Computed values

Within GGA-PBE, cubic H6 Li1 Na1 Si1 [F-43m, no. 216] ([111] axis strained uniaxially by +1%) (remark: doubtful) is found to have a lowest optical phonon at the zone centre (negative if imaginary) of -64.12 cm⁻¹.

Within GGA-PBEsol, monoclinic indium gallium nitride (In3GaN4) [Pm, no. 6] is found to have a lowest optical phonon at the zone centre (negative if imaginary) of 84.13 cm⁻¹.

orthorhombic Sc-Mn-Co compound ScMnCo [Imma, no. 74] was studied in GGA-PBEsol (remark: not the ground state), where its density of states within about 0.2 eV of the Fermi level equals 0.934 states/eV per atom, its spin polarisation near the Fermi level equals 7.22 % and its largest spin moment on one atom equals 0.868 μB.

rocksalt AlSb was studied in DFT-LDA (remark: doubtful: it includes the strain energy of another functional's geometry), where its energy relative to the zinc blende structure equals 152.8 meV/atom.

Within GGA-PBE, hexagonal B1 Ba1 F2 Ga1 O3 [P6_3/m, no. 176] (remark: doubtful: it includes the strain energy of another functional's geometry) is found to have a formation energy of -2.74 eV per atom.

Within DFT-LDA, tetragonal Al-Nb-Co compound AlNbCo6 [P4/mmm, no. 123] is found to have a net magnetic moment of 0.15 μB per atom.

hexagonal B5 Ga1 N6 [P-62m, no. 189] ((11-20) in-plane biaxial strain of -1.6%) was studied in SCAN, where its hole mass (harmonic mean over directions) equals 0.968 m_e.

Within GGA-PBEsol, tetragonal Ir-Co-Al compound IrCoAl2 [P4/mmm, no. 123] is found to have a volume of 12.4 Å³ per atom.